First-principles data

PBEsol ΔSCF on r2SCAN+rVV10 geometries predicts that a surface F atom (bonded to 2 Hf, and to Zr of the adsorbate; 0.8 Å below the adsorbate-free surface's top heavy atom) beside intact adsorbed ZrCl4 on fluorinated monoclinic HfO₂(1̄11) surface (18.3 F/nm²) (adsorption density 0.76 nm⁻²) (remark: its lab check passed, but had no case like this; the surface is metastable, as it has a lower form; partly dissociated, with a bond stretched by over 18%) has a binding energy Eb of the fluorine 1s level with respect to the vacuum level of the surface without adsorbates (calibrated to one measured line) of 692.42 eV.

PBEsol ΔSCF on HSE06 geometries gives an added F atom (bonded to 1 Si at 1.59 Å; 2.0 Å into the amorphous SiO2 from the interface) at a Si dangling bond (backed by two O and one Si) with added F (charge 0; 1.7 Å into the amorphous SiO2 from the interface) in a stack of SiO2 on Si(110) (remark: atoms' shifts narrowly missed their lab check; one small model of the interface) a F 1s peak position in binding energy (zero at the Si VBM, one-point experimental calibration) of 685.90 eV.

r2SCAN ΔSCF on r2SCAN+rVV10 geometries predicts that a surface F atom (bonded to B of the adsorbate; 1.1 Å above the adsorbate-free surface's top heavy atom) beside reacted BCl3 (split into BCl2F (with F from the slab, with no bond to the surface) and Cl (on Al)) on AlN(10-10), with one F on each top Al and one H on each top N (adsorption density 1.08 nm⁻²) (remark: its lab check passed, but had no case like this; other products may be lower) has a binding energy Eb of the fluorine 1s level with respect to the vacuum level of the surface without adsorbates (calibrated to one measured line) of 693.38 eV.

r2SCAN ΔSCF on r2SCAN+rVV10 geometries predicts that an F atom (bonded to Al of the surface) of reacted CF2 (split into CF (on Al and O) and F (on Al)) on a-Al₂O₃ (7.2 F/nm²) (adsorption density 0.90 nm⁻²) (remark: its lab check passed, but had no case like this; one small patch, and a learned potential made the glass; the surface is metastable, as it has a lower form; other products may be lower) has a binding energy Eb of the fluorine 1s level with respect to the vacuum level of the surface without adsorbates (calibrated to one measured line) of 691.56 eV.

r2SCAN ΔSCF on HSE06 geometries predicts that an added F atom (bonded to 1 Si at 1.68 Å, 1 Hf at 2.35 Å and 1 Zr at 2.37 Å; 0.2 Å into the orthorhombic Hf0.5Zr0.5O2 from the interface) at an O vacancy with added 2 F (charge +2; 0.3 Å into the orthorhombic Hf0.5Zr0.5O2 from the interface) in a stack of orthorhombic Hf0.5Zr0.5O2(100) on amorphous SiO2 (remark: atoms' shifts narrowly missed their lab check; one small model of the interface; the alloy is an ordered stand-in; the defect has rebonded away from its first site) has a core-level F 1s binding energy (from the valence band maximum of orthorhombic Hf0.5Zr0.5O2, calibrated to one measured line) of 686.16 eV.

RPBE ΔSCF on r2SCAN+rVV10 geometries predicts that an F atom (bonded to 3 Ta of the surface; one of 2 alike) of reacted NF3 (split into N (on Ta) and 3 × F (on Ta)) on pristine tantalum (110) substrate (adsorption density 0.81 nm⁻²) (remark: its lab check passed, but had no case like this; other products may be lower) has a F 1s BE (vs. EF, one-point calibration to experiment) of 685.63 eV.

PBEsol ΔSCF on HSE06 geometries gives an added F atom (bonded to 1 Si at 1.58 Å; 1.5 Å into the amorphous SiO2 from the interface) at an O vacancy with added 2 F (charge 0; at the interface) in a stack of amorphous SiO2 on amorphous InGaZnO4 (model 2) (remark: atoms' shifts narrowly missed their lab check; one small model of the interface) a F 1s peak position (binding energy, amorphous InGaZnO₄ VBM at zero, calibrated to one experimental peak) of 684.83 eV.

HSE06 ΔSCF on r2SCAN+rVV10 geometries predicts that a surface F atom (bonded to Si of the adsorbate; level with the adsorbate-free surface's top heavy atom) beside reacted SiH2I2 (split into FH2ISi (with F from the slab, with no bond to the surface) and I (on Si)) on fluorine-passivated Si(100)-2×1 surface with a single F on every dimer atom (adsorption density 0.85 nm⁻²) (remark: its lab check passed, but had no case like this; other products may be lower) has a binding energy Eb of the fluorine 1s level with respect to the vacuum level of the surface without adsorbates (calibrated to one measured line) of 692.01 eV.